Computed values

Task: estimate the SevenNet-0 (machine-learned potential) result for Ba4Ag (space group Pm-3m, cubic).
Answer: arithmetic mean of the Voigt and Reuss shear moduli 8.61 GPa, E_Hill 20.06 GPa, C11 26.44 GPa, C12 1.73 GPa, C44 6.74 GPa and Poisson's ratio (Hill) 0.164

Q: What does GGA-PBEsol give for NaAsS2 (space group R-3m, rhombohedral)?
A: The arithmetic mean of the Voigt and Reuss shear moduli is 34.37 GPa, the E_Hill is 85.06 GPa, the C11 is 117.0 GPa, the C12 is 27.25 GPa and the C13 is 30.20 GPa.

Task: estimate the MACE-MPA-0+D3(BJ) (machine-learned potential) result for Sr2Au2MgO2Se2 (space group I4/mmm, tetragonal).
Answer: arithmetic mean of the Voigt and Reuss shear moduli 34.86 GPa, E_Hill 91.93 GPa, C11 147.4 GPa, C12 73.27 GPa, C13 53.16 GPa and C33 116.9 GPa

Q: What does GFN1-xTB (tight binding) give for Al3P2As (space group I-4m2, tetragonal)?
A: The arithmetic mean of the Voigt and Reuss shear moduli is 34.81 GPa, the E_Hill is 89.41 GPa, the C11 is 123.9 GPa, the C12 is 29.94 GPa, the C13 is 53.87 GPa and the C33 is 98.92 GPa.

Q: What does PET-MAD-S 1.6 (machine-learned potential) give for Ti2VGe6 (space group C222, orthorhombic)?
A: The arithmetic mean of the Voigt and Reuss shear moduli is 85.74 GPa, the E_Hill is 206.9 GPa, the Poisson's ratio (Hill) is 0.206, the isotropic aggregate V_P is 5.738 km/s, the polycrystalline transverse sound velocity is 3.490 km/s and the Debye temperature Θ_D from the average sound velocity is 462.7 K.

Task: estimate the GGA-PBEsol result for NaAlSe2O8 (space group C2/m, monoclinic).
Answer: arithmetic mean of the Voigt and Reuss shear moduli 29.87 GPa, E_Hill 71.69 GPa, Poisson's ratio (Hill) 0.200, isotropic aggregate V_P 4.700 km/s and polycrystalline transverse sound velocity 2.879 km/s

Task: estimate the MACE-MPA-0+D3(BJ) (machine-learned potential) result for CdAlSbSe (space group R3m, rhombohedral).
Answer: arithmetic mean of the Voigt and Reuss shear moduli 16.84 GPa, E_Hill 45.39 GPa, C11 73.64 GPa, C12 37.26 GPa, C13 33.53 GPa and C33 93.62 GPa

Q: What does GGA-PBEsol give for AgInSTe (space group I212121, orthorhombic)?
A: The arithmetic mean of the Voigt and Reuss shear moduli is 14.31 GPa, the E_Hill is 39.19 GPa, the highest Γ-point phonon frequency of the simulation cell is 282.1 cm^-1, the Poisson's ratio (Hill) is 0.370, the isotropic aggregate V_P is 3.495 km/s and the polycrystalline transverse sound velocity is 1.589 km/s.

Task: estimate the PET-MAD-S 1.6 (machine-learned potential) result for CdHg6Se7 (space group R3m, rhombohedral).
Answer: arithmetic mean of the Voigt and Reuss shear moduli 12.79 GPa, E_Hill 35.14 GPa, C11 68.79 GPa, C12 37.85 GPa, C13 33.08 GPa and C33 72.43 GPa

Q: What does PET-OMat-S (machine-learned potential) give for PdPtNi2Ge2 (space group P4mm, tetragonal)?
A: The arithmetic mean of the Voigt and Reuss shear moduli is 40.79 GPa, the E_Hill is 113.4 GPa, the C11 is 201.3 GPa, the C12 is 162.3 GPa, the C13 is 135.0 GPa and the C33 is 287.3 GPa.

Q: What does MACE-MPA-0 (machine-learned potential) give for HfZr3Sn2N2 (space group P3m1, trigonal)?
A: The arithmetic mean of the Voigt and Reuss shear moduli is 75.49 GPa, the E_Hill is 196.3 GPa, the C11 is 258.4 GPa, the C12 is 116.8 GPa, the C13 is 120.5 GPa and the C33 is 242.2 GPa.

Q: What does PET-OMAD-S (machine-learned potential) give for BeMg3Te4 (space group Cm)?
A: The arithmetic mean of the Voigt and Reuss shear moduli is 14.62 GPa, the E_Hill is 38.96 GPa, the highest Γ-point phonon frequency of the simulation cell is 434.6 cm^-1, the Poisson's ratio (Hill) is 0.333, the isotropic aggregate V_P is 3.786 km/s and the polycrystalline transverse sound velocity is 1.895 km/s.

Q: What does rVV10 give for AsPTe3 (space group P2/m, monoclinic)?
A: The arithmetic mean of the Voigt and Reuss shear moduli is 21.95 GPa, the E_Hill is 55.25 GPa, the highest Γ-point phonon frequency of the simulation cell is 240.2 cm^-1 and the Poisson's ratio (Hill) is 0.259.

Q: What does PET-OMAD-S (machine-learned potential) give for Ti2WAl3 (space group Cmmm, orthorhombic)?
A: The arithmetic mean of the Voigt and Reuss shear moduli is 69.20 GPa, the E_Hill is 176.9 GPa, the Poisson's ratio (Hill) is 0.278, the isotropic aggregate V_P is 5.896 km/s, the polycrystalline transverse sound velocity is 3.269 km/s and the Debye temperature Θ_D from the average sound velocity is 435.7 K.

Q: What does PET-OMat-S (machine-learned potential) give for SrNi2Si2 (space group I4/mmm, tetragonal)?
A: The arithmetic mean of the Voigt and Reuss shear moduli is 49.25 GPa, the E_Hill is 123.2 GPa, the C11 is 165.6 GPa, the C12 is 40.62 GPa, the C13 is 57.37 GPa and the C33 is 107.2 GPa.

Task: estimate the PET-OMAD-S (machine-learned potential) result for TaPt (space group Pmma, orthorhombic).
Answer: arithmetic mean of the Voigt and Reuss shear moduli 109.1 GPa, E_Hill 286.1 GPa, Poisson's ratio (Hill) 0.311, isotropic aggregate V_P 4.508 km/s, polycrystalline transverse sound velocity 2.358 km/s and Debye temperature Θ_D from the average sound velocity 312.2 K

Task: estimate the MACE-MPA-0 (machine-learned potential) result for K3Ta2BiO9 (space group P-3m1).
Answer: arithmetic mean of the Voigt and Reuss shear moduli 94.81 GPa, E_Hill 232.4 GPa, C11 263.0 GPa, C12 73.79 GPa, C13 89.12 GPa and C33 241.5 GPa

Task: estimate the MACE-MPA-0 (machine-learned potential) result for Nb3AuN (space group Pm-3m, cubic).
Answer: arithmetic mean of the Voigt and Reuss shear moduli 88.06 GPa, E_Hill 238.1 GPa, C11 430.3 GPa, C12 186.9 GPa, C44 70.78 GPa and Poisson's ratio (Hill) 0.352

Q: What does PET-MAD-S 1.6 (machine-learned potential) give for Na4GaI5 (space group C2/m, monoclinic)?
A: The arithmetic mean of the Voigt and Reuss shear moduli is 9.67 GPa, the E_Hill is 24.44 GPa, the Poisson's ratio (Hill) is 0.264, the isotropic aggregate V_P is 2.770 km/s, the polycrystalline transverse sound velocity is 1.568 km/s and the Debye temperature Θ_D from the average sound velocity is 160.8 K.

Task: estimate the MACE-MPA-0 (machine-learned potential) result for MgZn3Se3Te (space group Cm).
Answer: arithmetic mean of the Voigt and Reuss shear moduli 19.96 GPa, E_Hill 52.49 GPa, highest Γ-point phonon frequency of the simulation cell 274.6 cm^-1, Zn4Se3Te–Mg4Se3Te mixing energy (Cm endmembers as reference) 8.051 meV atom⁻¹, Poisson's ratio (Hill) 0.315 and isotropic aggregate V_P 3.988 km/s

Task: estimate the SevenNet-l3i5 (machine-learned potential) result for CuIn3N2S2 (space group P-4m2, tetragonal).
Answer: arithmetic mean of the Voigt and Reuss shear moduli 32.77 GPa, E_Hill 88.07 GPa, C11 148.2 GPa, C12 54.12 GPa, C13 80.49 GPa and C33 118.3 GPa

Task: estimate the PET-MAD-S 1.6+D3(BJ) (machine-learned potential) result for BaSr2CaTe4 (space group P2/m).
Answer: arithmetic mean of the Voigt and Reuss shear moduli 21.98 GPa, E_Hill 55.04 GPa, Poisson's ratio (Hill) 0.252, isotropic aggregate V_P 3.704 km/s, polycrystalline transverse sound velocity 2.133 km/s and Debye temperature Θ_D from the average sound velocity 211.5 K

Q: What does GGA-PBEsol give for AgIn2PS2 (space group I-4m2, tetragonal)?
A: The arithmetic mean of the Voigt and Reuss shear moduli is 20.03 GPa, the E_Hill is 54.38 GPa, the C11 is 100.8 GPa, the C12 is 36.69 GPa, the C13 is 54.67 GPa and the C33 is 79.67 GPa.

Task: estimate the PET-OMat-S (machine-learned potential) result for CdZn3SSe3 (space group Cm, monoclinic).
Answer: arithmetic mean of the Voigt and Reuss shear moduli 24.59 GPa, E_Hill 64.15 GPa, Poisson's ratio (Hill) 0.304, isotropic aggregate V_P 4.198 km/s, polycrystalline transverse sound velocity 2.226 km/s and Debye temperature Θ_D from the average sound velocity 256.2 K